Calculated properties

Formula  Space group  Functional  Remark  Result  lab value
tetragonal La2PaO3Te2  P4/nmm  DFT (r2SCAN)  the magnetic order is undecided  maximum local magnetic moment 0.82 μ_B; magnetization 0.07 T; modulus of the electron spin polarization P(EF) 100 %  -
antiperovskite MgCo3C  Pm-3m  DFT (r2SCAN)  -  maximum local magnetic moment 1.23 μ_B; magnetization 0.00 T; modulus of the electron spin polarization P(EF) 0.00 %; energy of the lowest non-ferromagnetic order relative to the ferromagnetic state -34 meV per magnetic atom  -
FeSn2  I4/mcm  DFT (r2SCAN)  -  maximum local magnetic moment 2.51 μ_B; magnetization 0.00 T; modulus of the electron spin polarization P(EF) 0.00 %; energy of the lowest non-ferromagnetic order relative to the ferromagnetic state -63 meV per magnetic atom  ordered moment 1.6 μB (tetragonal, for Fe, neutron diffraction)
Al2Cr2Se5  P63/mmc  r2SCAN+rVV10  the magnetic order is undecided  maximum local magnetic moment 3.59 μ_B; magnetization 0.46 T; modulus of the electron spin polarization P(EF) 100 %; energy of the lowest non-ferromagnetic order relative to the ferromagnetic state 0.0 meV per magnetic atom  -
rhombohedral Mg2Mn3O8  R-3m  DFT (r2SCAN)  -  maximum local magnetic moment 2.56 μ_B; magnetization 0.00 T; energy of the lowest non-ferromagnetic order relative to the ferromagnetic state -1 meV per magnetic atom  -
tetragonal FeNiGa4  P4/mmm  r2SCAN+rVV10  -  maximum local magnetic moment 1.99 μ_B; magnetization 0.00 T; modulus of the electron spin polarization P(EF) 0.00 %; energy of the lowest non-ferromagnetic order relative to the ferromagnetic state -216 meV per magnetic atom  -
cubic Y3Ga3Mo2O12  Ia-3d  DFT (r2SCAN)  -  maximum local magnetic moment 1.70 μ_B; magnetization 0.00 T; energy of the lowest non-ferromagnetic order relative to the ferromagnetic state -5 meV per magnetic atom  -
Zr2Fe3Al  P63/mmc  DFT (r2SCAN)  -  maximum local magnetic moment 2.33 μ_B; magnetization 0.00 T; modulus of the electron spin polarization P(EF) 0.00 %; energy of the lowest non-ferromagnetic order relative to the ferromagnetic state -15 meV per magnetic atom  -
orthorhombic NaF2  Pnnm  r2SCAN+rVV10  -  maximum local magnetic moment 0.48 μ_B; magnetization 0.30 T; energy of the lowest non-ferromagnetic order relative to the ferromagnetic state 2 meV per magnetic atom  -
rhombohedral Mn9Pd10Ge8  R3m  DFT (r2SCAN)  -  maximum local magnetic moment 4.04 μ_B; magnetization 0.99 T; modulus of the electron spin polarization P(EF) 22 %; energy of the lowest non-ferromagnetic order relative to the ferromagnetic state 87 meV per magnetic atom  -
K3BaW4O12  Im-3m  DFT (r2SCAN)  the magnetic order is undecided  maximum local magnetic moment 0.05 μ_B; magnetization 0.02 T; modulus of the electron spin polarization P(EF) 1 %; energy of the lowest non-ferromagnetic order relative to the ferromagnetic state -1.1 meV per magnetic atom  -
orthorhombic CrOCl  Pmmn  DFT (r2SCAN)  the magnetic order is undecided  maximum local magnetic moment 2.45 μ_B; magnetization 0.71 T; energy of the lowest non-ferromagnetic order relative to the ferromagnetic state 0.0 meV per magnetic atom  -
Cs2CoF6  Fm-3m  r2SCAN+U  the magnetic order is undecided  maximum local magnetic moment 0.91 μ_B; magnetization 0.07 T; energy of the lowest non-ferromagnetic order relative to the ferromagnetic state 0.0 meV per magnetic atom  -
monoclinic CaTi6O12  C2/m  DFT (r2SCAN)  -  maximum local magnetic moment 0.37 μ_B; magnetization 0.00 T  -
cubic Ni12Zn4N3  Im-3m  DFT (r2SCAN)  the magnetic order is undecided  maximum local magnetic moment 0.19 μ_B; magnetization 0.08 T; modulus of the electron spin polarization P(EF) 41 %; energy of the lowest non-ferromagnetic order relative to the ferromagnetic state 3 meV per magnetic atom  -
Sr2Cu(BO3)2  P21/c  DFT (r2SCAN)  the magnetic order is undecided  maximum local magnetic moment 0.66 μ_B; magnetization 0.09 T; energy of the lowest non-ferromagnetic order relative to the ferromagnetic state 0.0 meV per magnetic atom  -
AgIrO3  F-43m  DFT (r2SCAN)  the magnetic order is undecided  maximum local magnetic moment 0.19 μ_B; magnetization 0.10 T; modulus of the electron spin polarization P(EF) 19 %; energy of the lowest non-ferromagnetic order relative to the ferromagnetic state 3 meV per magnetic atom  -
triclinic CuTi16V7O40  P-1  r2SCAN+U  the magnetic order is undecided  maximum local magnetic moment 2.02 μ_B; magnetization 0.00 T; energy of the lowest non-ferromagnetic order relative to the ferromagnetic state -2 meV per magnetic atom  -
YMnFeO4  P2/m  DFT (r2SCAN)  -  maximum local magnetic moment 3.82 μ_B; magnetization 0.00 T; energy of the lowest non-ferromagnetic order relative to the ferromagnetic state -192 meV per magnetic atom  -
hexagonal Ta3MoS8  P6_3/mmc  r2SCAN+rVV10  the magnetic order is undecided  maximum local magnetic moment 0.25 μ_B; magnetization 0.05 T; modulus of the electron spin polarization P(EF) 67 %  -
cubic Cd2Cr3IrSe8  P4_332  DFT (r2SCAN)  -  maximum local magnetic moment 2.94 μ_B; magnetization 0.33 T; energy of the lowest non-ferromagnetic order relative to the ferromagnetic state 5 meV per magnetic atom  -
tetragonal Mn15Ge5C4  P4/m  DFT (r2SCAN)  -  maximum local magnetic moment 3.85 μ_B; magnetization 0.13 T; modulus of the electron spin polarization P(EF) 6 %; energy of the lowest non-ferromagnetic order relative to the ferromagnetic state -81 meV per magnetic atom  -
Tl2Ni3Fe3Te6  P1  DFT (r2SCAN)  -  maximum local magnetic moment 3.06 μ_B; magnetization 0.00 T; modulus of the electron spin polarization P(EF) 0.00 %; energy of the lowest non-ferromagnetic order relative to the ferromagnetic state -46.8 meV per magnetic atom  -
hexagonal GdIr3Sn2  P6mm  DFT (r2SCAN)  the magnetic order is undecided  maximum local magnetic moment 7.04 μ_B; magnetization 0.00 T; modulus of the electron spin polarization P(EF) 0.00 %; energy of the lowest non-ferromagnetic order relative to the ferromagnetic state -1 meV per magnetic atom  -